Simulation summary

| compound | symmetry | system | method | onset of the high-absorption region (α ≥ 10/μm) [eV] | 589 nm reflectivity [%] | refractive index at a wavelength of 589 nm | k at 589 nm | refractive index at a wavelength of 193 nm | k at 193 nm | experiment |
|---|---|---|---|---|---|---|---|---|---|---|
| chalcopyrite AlAgSe2 | - | +1% uniaxial strain along [001], other dimensions held | HSE | 3.818 | 18.50 | 2.510 | 0.001 | 2.379 | 1.619 | unstrained AlAgSe2 (chalcopyrite, I-42d): refractive index 2.47 |
| rhombohedral PtN2O2 | R-3m | +2.4% uniaxial strain along [1-100] | DD-PBE0 | 3.857 | 14.71 | 2.244 | 0.000 | 1.764 | 1.542 | - |
| orthorhombic SiS2 | - | -4.5% biaxial strain in the (010) plane | HSE06+D3 | 5.193 | 12.10 | 2.067 | 0.000 | 2.791 | 0.324 | - |
| thortveitite-type Mg2As2O7 | C2/m | +2% uniaxial strain along [010], other dimensions held | GGA-PBEsol | 4.391 | 9.825 | 1.913 | 0.000 | 1.980 | 0.443 | - |
| tetragonal ScLiK2Br6 | I4/m | - | HSE | 4.654 | 8.973 | 1.855 | 0.000 | 1.668 | 0.517 | - |
| monoclinic Sr2Si3O8 | C2/m | - | GGA-PBEsol | 5.825 | 9.429 | 1.886 | 0.000 | 2.246 | 0.249 | - |
| tetragonal AlTlPo2 | I4/mcm | +4.5% biaxial strain in the (001) plane | HSE | 1.931 | 35.67 | 3.831 | 0.696 | 1.482 | 2.169 | - |
| CsKCa2Sb2 | P4mm | on the lattice of CsKCa2Bi2 | r²SCAN | 2.330 | 28.02 | 3.240 | 0.167 | 0.907 | 1.175 | - |
| tetragonal Sr2OTe | P4/nmm | - | DFT-LDA | 2.888 | 22.29 | 2.787 | 0.054 | 1.739 | 1.807 | - |
| trigonal Ag2CaS2 | P-3m1 | at 20 GPa | r²SCAN | 3.504 | 24.25 | 2.928 | 0.179 | 2.074 | 1.788 | - |
| tetragonal TiAlAuSe4 | I-4 | - | HSE | 2.250 | 32.16 | 3.618 | 0.094 | 2.005 | 1.292 | - |
| tetragonal Bi2Ca2Sr2Se | I4/mmm | at 1 GPa | ωB97X | 4.739 | 17.17 | 2.415 | 0.000 | 2.927 | 1.845 | - |
| CdTiO3 | Pnma | +1.6% uniaxial strain along [001], other dimensions held | M08-SO | 7.120 | 11.99 | 2.059 | 0.000 | 2.592 | 0.000 | - |
| tetragonal NiFr2H4 | I4/mmm | - | HLE17 | 4.402 | 7.799 | 1.775 | 0.001 | 1.618 | 0.223 | - |
| Au2HgSiS3Se | Cm | - | MVS | 2.764 | 23.88 | 2.908 | 0.095 | 2.022 | 1.576 | - |
| KCN | Cc | at 0.5 GPa | r²SCAN | 6.754 | 4.389 | 1.530 | 0.000 | 1.916 | 0.068 | KCN (Fm-3m) at ambient pressure: refractive index 1.41 (single crystal, at 589 nm, 298 K) |
| rhombohedral SbN9 | R-3 | - | HSE12s | 4.672 | 13.54 | 2.164 | 0.000 | 2.028 | 1.233 | - |
| CdSnSi2O7 | C2 | - | v2-sregTM | 5.043 | 8.724 | 1.838 | 0.000 | 1.943 | 0.377 | - |
| tetragonal Nb2TiCaO8 | I-4m2 | - | GGA-PBEsol | 2.871 | 20.59 | 2.662 | 0.010 | 2.187 | 1.519 | - |
| rhombohedral CaSiF6 | R-3 | -2% uniaxial strain along [0001] | r²SCAN | 9.927 | 2.424 | 1.369 | 0.000 | 1.428 | 0.000 | - |
| monoclinic TiSeS4 | P2/m | -2.4% biaxial strain in the (100) plane | r²SCAN | 1.139 | 32.64 | 2.751 | 1.505 | 1.010 | 2.219 | - |
| rhombohedral BiBa2SbO6 | - | - | GGA-PBEsol | 2.738 | 20.04 | 2.621 | 0.000 | 2.213 | 1.111 | - |
| monoclinic SnMg3Si2O8 | C2/m | - | HSE | 3.555 | 8.545 | 1.826 | 0.000 | 1.935 | 0.731 | - |
| rhombohedral TlKC2O6 | R-3 | - | mBEEF | 3.425 | 9.659 | 1.902 | 0.000 | 1.573 | 0.119 | - |
| trigonal CoCl3 | P-31m | - | AK13 | 1.969 | 23.69 | 2.733 | 0.624 | 0.072 | 0.435 | - |
| trigonal CdPb5S3Te3 | P3m1 | - | r2SCAN+rVV10 | 1.482 | 52.91 | 5.624 | 1.975 | 1.200 | 1.614 | - |
| monoclinic TaCsSb2O8 | C2/m | on the lattice of CsTaAs2O8 | TASK | 4.447 | 8.137 | 1.798 | 0.000 | 1.915 | 0.751 | - |
| CuAu-ordered InCuS2 | - | - | MGGAC | 2.257 | 23.08 | 2.799 | 0.350 | 2.419 | 1.552 | InCuS2 (chalcopyrite, I-42d): refractive index 2.6 |
| wurtzite GaAs | P63mc | +1.8% shear strain between [0001] and [1-100] | r²SCAN | 2.380 | 34.75 | 3.856 | 0.243 | 1.365 | 2.845 | unstrained GaAs (F-43m): refractive index 3.43 (single crystal) |
| tetragonal MgTe | P42/mnm | +1% uniaxial strain along [100], other dimensions held | r²SCAN | 3.872 | 16.84 | 2.392 | 0.000 | 1.758 | 2.207 | - |
| rhombohedral Sn2RbKO3 | R-3m | - | r²SCAN | 2.738 | 16.16 | 2.307 | 0.265 | 1.420 | 0.740 | - |
| orthorhombic ZrAg2Rb2Se4 | C222 | at 2 GPa | LAK | 3.015 | 19.19 | 2.559 | 0.000 | 1.822 | 1.119 | - |